Simulation summary

amorphous In-Ga-Zn oxide (In:Ga:Zn = 3:2:1), O atom (bonded to 2 In and 2 Zn; 3.10 Å from the defect) at interstitial H (charge -1; as H on metal; nearest metals In at 1.8 Å, In at 1.9 Å, In at 2.7 Å, In at 3.0 Å and Zn at 3.2 Å) by r2SCAN (remark: not checked against measurements; a learned potential made the glass; usually not the lowest form at this charge; without the cell's charged background, about 0.2 eV higher per unit of positive charge; with the core hole its sign may differ) -> O 1s binding energy shift without final-state effects, relative to the O average in the defect-free film -0.07 eV, O 1s binding energy shift without final-state effects, relative to the same atom in the absence of the defect 0.24 eV
reaction Ru(cymene)(chd)(g) → Ru(s) + cymene(g) + C6H6(g) + H2(g), chd: 1,3-cyclohexadiene, cymene: p-cymene by CCSD(T) with measured sublimation enthalpies -> enthalpy of reaction at 298 K -0.64 eV
RuSi (ruthenium monosilicide) in Pm-3m, Nb diffusion by exchange with a vacancy, occupying the Ru lattice site, associated with a missing Ru atom by r2SCAN (remark: not checked against measurements; may not be converged with the cell's size) -> solute–vacancy binding energy (positive = attractive) -0.08 eV
amorphous In-Ga-Zn oxide (In:Ga:Zn = 3:1:2), In atom (bonded to 5 O and 1 H; to 5 O without the defect; 2.10 Å from the defect) at an O vacancy holding two H (charge 0; as two H on metals; the missing O was bonded to 4 In; nearest metals In at 2.1 Å, In at 2.2 Å, In at 2.5 Å, In at 2.5 Å and Ga at 3.6 Å) by HSE06 on r²SCAN geometries (remark: such values missed their lab check, which had only other elements; a learned potential made the glass) -> ¹¹⁵In quadrupolar coupling constant C_Q 220 MHz
TaC in Fm-3m, free-standing 0.39 nm thick (111) film, 3 atomic layers, both faces Ta-terminated, 300 K, current along [10-1], by projection on atomic spheres by r2SCAN -> ballistic conductance projected onto layer 1 from the top (Ta), normalised to the total 48.2 %, ballistic conductance projected onto layer 2 from the top (C), normalised to the total 3.5 %
reaction Rh(C2H4)2(Cp)* → Rh(C2H4)(Cp)* + C2H4* on Rh(111) precovered with 12.7 H per nm², 1.57 nm² of surface per periodic cell by r²SCAN+rVV10//rev-vdW-DF2 (remark: the same calculation in rev-vdW-DF2 missed its lab check on clean surfaces' barriers; only an estimate, as no saddle converged; the slab's lower magnetic state isn't used) -> Ea from the adsorbed reactant 1.35 eV, ΔETS relative to the clean surface (gas-phase reference for both) 0.12 eV
SiH2Cl2 on Si-precovered (11.8 nm⁻²), Si-terminated TaSi2(10-12), 1.53 nm² of surface per periodic cell by rev-vdW-DF2 (remark: this method missed its lab check on clean surfaces; an adsorbed state may be short-lived; it binds differently on the clean surface) -> change in E_ads with respect to the pristine surface (positive = less strongly bound) 0.40 eV
the reaction cyclo[CH2CH2CH2CH2CH2CH2CH2CH2]* → cyclo[CH2CH2CH2CH2CH2CH2CH2CH]* + H* on Pt(111) by optB88-vdW//rev-vdW-DF2 (remark: not checked against measurements) -> ΔrE for separately adsorbed species 0.06 eV
hydroxylated anatase TiO2(001) surface (4.7 terminal OH/nm²), C atom (in C2H7O3Ti; bonded to 3 H and O; one of 2 alike) of the adsorbed product of the step O-Ti(OMe)3* + H2O → O-Ti(OH)(OMe)2* + MeOH (earlier: Ti(OMe)4 monomer binds at O-H and loses OMe as MeOH), areal coverage of 0.78 per square nanometer by PBEsol ΔSCF on r²SCAN+rVV10 geometries (remark: not checked against measurements; the real surface's full reconstruction is left out; the product may have lower forms) -> core-level C 1s binding-energy shift (relative to C bonded to 3 H and O in gaseous Ti(OMe)4) -0.37 eV
Br-adsorbed Si(111) (θ = 2.6 Br/nm², clean starting surface: 2×2 with adatoms and rest atoms), reaction Br(g) → Br(surface), simulation cell with a 1.53 nm² cross-section parallel to the surface by r²SCAN+rVV10 (remark: this method missed its lab check on metals) -> ΔEr averaged over coverage from 0 to this value -3.62 eV
C solute at the Ir(111)∥bcc-Ta(110) CSL interface, one impurity atom per 0.77 nm², near-coincidence match of 6:5 surface cells, in-plane rotation 19.5°, misfit accommodated by straining the tantalum 0.8% and -1.3% by RPBE (remark: the same calculation in r2SCAN missed its lab check; an idealized interface, with no sites tried inside the Ta; the conductor would break within itself first) -> free-surface minus interface segregation energy per solute atom (Rice-Wang, negative = embrittling), with the solute on the Ir fracture surface 0.31 eV
bare WO3(001) slab of the monoclinic polymorph, reaction H2O → OH* + H* (dissociative adsorption), cell cross-section 1.08 nm² parallel to the surface by r²SCAN+rVV10 -> H-O bond length of the newly formed bond in the product 0.97 Å, O-W bond length of the newly formed bond in the product 1.95 Å
reaction W(CO)6(g) + chd(g) → W(s) + C6H6(g) + 1/2 CHCCHCHCCH(g) + 3 CO2(g), chd: 1,3-cyclohexadiene by RPBE//rev-vdW-DF2 (remark: this method missed its lab check, putting depositions too far uphill) -> ΔE_elec of reaction -0.22 eV, ΔG_rxn (200 °C, each gas at 1 bar) -1.64 eV, ΔG_rxn (300 °C, each gas at 1 bar) -1.92 eV, ΔG_rxn (400 °C, each gas at 1 bar) -2.20 eV
SiH3 adsorbed on the Ni/Si-terminated (111) surface of NiSi precovered with 1.3 iPr-amd per nm², 1.54 nm² cell, iPr-amd: N,N'-diisopropylacetamidinate by RPBE//rev-vdW-DF2 (remark: the same calculation in rev-vdW-DF2 missed its lab check on clean surfaces) -> reaction energy of formation from gaseous SiH4 and gaseous H2 -0.21 eV
tetragonal P4mm PbTiO3(001) slab between two Ni-terminated NiAl(001) contacts held at the same potential, 16 cation planes, TiO2/PbO terminated (bottom/top), CsCl-type NiAl electrodes strained to the film, abrupt monodomain model, P pointing toward the top interface, planes counted from the interface P points away from by r²SCAN+rVV10 (remark: not checked against measurements) -> local density of states at the Fermi energy in cation plane 1 0.029 per eV per cation, local density of states at the Fermi energy in cation plane 2 0.0024 per eV per cation, local density of states at the Fermi energy in cation plane 3 0.00094 per eV per cation, local density of states at the Fermi energy in cation plane 4 6e-05 per eV per cation, local density of states at the Fermi energy in cation plane 5 1.3e-05 per eV per cation, local density of states at the Fermi energy in cation plane 6 1.9e-06 per eV per cation
SiCl3CH3 on Si/Ti-terminated Ti5Si3(0001) by rev-vdW-DF2 (remark: this method missed its lab check; the program warned about an electronic state) -> adsorption energy E_ads (negative = bound) -1.04 eV, ΔE_form (ref. CH4(g), SiH4(g), HCl(g), H2(g)) -3.42 eV